Compound  System  Functional  Result
bare W(110)  reaction SiH3(NiPr2) → SiH2(NiPr2)* + H* (SiH3(NiPr2) = (diisopropylamino)silane) at a full inhibitor layer of (dimethylamino)trimethylsilane (bound by SiMe3(NMe2) → SiC5H14N* + ½ H2; 2.0 per nm²), less one molecule per cell,, 1.48 nm² cell  r2SCAN+rVV10  reacting Si-H distance at the transition state 1.97 angstrom; reacting Si-W distance at the transition state 2.49 angstrom; reacting H-W distance at the transition state 1.78 angstrom
clean Ru(0001) surface  reaction SiH2(NEt2)2 → SiH(NEt2)2* + H* (SiH2(NEt2)2 = bis(diethylamino)silane) at a full inhibitor layer of aniline (bound by aniline → C6H6N* + ½ H2; 1.9 per nm²), 1.57 nm² surface unit cell  r2SCAN+rVV10  reacting Si-H distance at the transition state 2.16 angstrom; reacting Si-Ru distance at the transition state 2.34 angstrom; reacting H-Ru distance at the transition state 1.63 angstrom